First-principles data

CoTi2O2(PO4)2 (P21/c)
functional: r²SCAN+U
opposite-spin valence band edge below the VBM: 0.18 eV
opposite-spin CBM relative to the overall CBM: 0.02 eV

NaLiMn(CO3)(PO4) (P21)
functional: r²SCAN+U
opposite-spin valence band edge below the VBM: 0.79 eV
opposite-spin CBM relative to the overall CBM: 2.33 eV

Li2La3AmSb2O12 (P1)
functional: r²SCAN
opposite-spin valence band edge below the VBM: 1.74 eV
opposite-spin CBM relative to the overall CBM: 2.41 eV

Yb2(C3H2O6)3·6H2O (R32)
functional: r²SCAN+rVV10
opposite-spin valence band edge below the VBM: 0.02 eV
opposite-spin CBM relative to the overall CBM: 3.87 eV

CoSb2F8 (C2/m)
functional: r²SCAN+U+rVV10
opposite-spin valence band edge below the VBM: 0.14 eV
opposite-spin CBM relative to the overall CBM: 0.15 eV

BaIn2CrF8 (P-1)
functional: r²SCAN+U
opposite-spin valence band edge below the VBM: 0.48 eV
opposite-spin CBM relative to the overall CBM: 0.03 eV

Cu2PaF8 (Fmm2)
functional: r²SCAN+U
opposite-spin valence band edge below the VBM: 1.32 eV
opposite-spin CBM relative to the overall CBM: 0.78 eV

Er3AmS6 (P21/m)
functional: r²SCAN
opposite-spin valence band edge below the VBM: 0.17 eV
opposite-spin CBM relative to the overall CBM: 1.48 eV

LiV(PO4)F (P-1)
functional: r²SCAN+U
opposite-spin valence band edge below the VBM: 1.86 eV
opposite-spin CBM relative to the overall CBM: 1.28 eV

AgCoInF6 (P-31c)
functional: r²SCAN+U
opposite-spin valence band edge below the VBM: 0.02 eV
opposite-spin CBM relative to the overall CBM: 0.07 eV

C10H12Br4CoN2 (P-1)
functional: r²SCAN+rVV10
opposite-spin valence band edge below the VBM: 0.62 eV
opposite-spin CBM relative to the overall CBM: 0.03 eV

KTl2PuBr6 (P21/c)
functional: r²SCAN+U
opposite-spin valence band edge below the VBM: 0.61 eV
opposite-spin CBM relative to the overall CBM: 1.60 eV

La2CdRhO6 (P21/c)
functional: r²SCAN
opposite-spin valence band edge below the VBM: 0.24 eV
opposite-spin CBM relative to the overall CBM: 1.67 eV

Rb2MgPu3O12 (P-1)
functional: r²SCAN+U
opposite-spin valence band edge below the VBM: 0.41 eV
opposite-spin CBM relative to the overall CBM: 0.11 eV

AgFeCr2O8 (P-3m1)
functional: r²SCAN+U
opposite-spin valence band edge below the VBM: 0.00 eV
opposite-spin CBM relative to the overall CBM: 0.73 eV

TlCdPuTe3 (Cmcm)
functional: r²SCAN+rVV10
opposite-spin valence band edge below the VBM: 0.56 eV
opposite-spin CBM relative to the overall CBM: 0.92 eV

BaCo2(AsO4)2 (R-3)
functional: r²SCAN+U
opposite-spin valence band edge below the VBM: 0.27 eV
opposite-spin CBM relative to the overall CBM: 0.16 eV

Dy12C6I17 (C2/c)
functional: r²SCAN+rVV10
opposite-spin valence band edge below the VBM: 0.48 eV
opposite-spin CBM relative to the overall CBM: 0.41 eV

PtCrHfO6 (P42nm)
functional: r²SCAN
opposite-spin valence band edge below the VBM: 0.36 eV
opposite-spin CBM relative to the overall CBM: 0.94 eV

CeCuOTe (P21/m)
functional: r²SCAN
opposite-spin valence band edge below the VBM: 0.54 eV
opposite-spin CBM relative to the overall CBM: 0.47 eV

Ba2Fe2AlF11 (P32)
functional: r²SCAN+U
opposite-spin valence band edge below the VBM: 0.05 eV
opposite-spin CBM relative to the overall CBM: 0.05 eV

RbKPuCl6 (Cc)
functional: r²SCAN+U
opposite-spin valence band edge below the VBM: 0.39 eV
opposite-spin CBM relative to the overall CBM: 1.06 eV

RbPuSn2Br8 (P-1)
functional: r²SCAN+U
opposite-spin valence band edge below the VBM: 0.20 eV
opposite-spin CBM relative to the overall CBM: 1.32 eV

Ni3Mn2Nb(PO4)6 (P1)
functional: r²SCAN+U
opposite-spin valence band edge below the VBM: 0.10 eV
opposite-spin CBM relative to the overall CBM: 2.66 eV

CsLiNpBr6 (P-31c)
functional: r²SCAN+U
opposite-spin valence band edge below the VBM: 0.15 eV
opposite-spin CBM relative to the overall CBM: 0.80 eV

Rb2ThF7 (C2/c)
functional: r²SCAN
opposite-spin valence band edge below the VBM: 0.01 eV
opposite-spin CBM relative to the overall CBM: 6.01 eV

RaYbF5 (C2/c)
functional: r²SCAN
opposite-spin valence band edge below the VBM: 0.99 eV
opposite-spin CBM relative to the overall CBM: 5.14 eV

Pa3NpN7 (Cmcm)
functional: r²SCAN
opposite-spin valence band edge below the VBM: 0.15 eV
opposite-spin CBM relative to the overall CBM: 0.17 eV

K2Sm2PaSe6 (C2/m)
functional: r²SCAN+rVV10
opposite-spin valence band edge below the VBM: 1.75 eV
opposite-spin CBM relative to the overall CBM: 0.09 eV

PbGaPuO5 (C2/c)
functional: r²SCAN+U
opposite-spin valence band edge below the VBM: 0.45 eV
opposite-spin CBM relative to the overall CBM: 0.49 eV

Ce2US5 (Pnma)
functional: r²SCAN
opposite-spin valence band edge below the VBM: 1.10 eV
opposite-spin CBM relative to the overall CBM: 0.50 eV

C10H18CoN2O8 (P21/c)
functional: r²SCAN+rVV10
opposite-spin valence band edge below the VBM: 0.25 eV
opposite-spin CBM relative to the overall CBM: 1.02 eV